Computed values

Q: What does DFT-r2SCAN give for a free-standing 3.09 nm thick (101) film of Al3Os2 (I4/mmm) (51-layer slab, Al-terminated on both sides, outermost Al–Al interlayer spacing 0.59 Å before relaxation, transport along [010] at 300 K, projected onto atomic spheres) (remark: magnetic here, unlike the bulk, perhaps spuriously; functionals differ widely on its moments)?
A: The relative surface-state contribution to the ballistic conductance (states with over 75% weight within 5 Å of the surface) is 7 %.